Computed values

Within r2SCAN+D3(BJ), Zr2Hf3S3Se7 in P3m1 (-1.5% biaxial strain in the (0001) plane) is found to have a strain component in the direction normal to (0001) of 0.627 %.

MoSeTe in P-6m2 (+2.4% biaxial strain in the (0001) plane) was studied in rev-vdW-DF2, where its strain component in the direction normal to (0001) equals -1.184 %.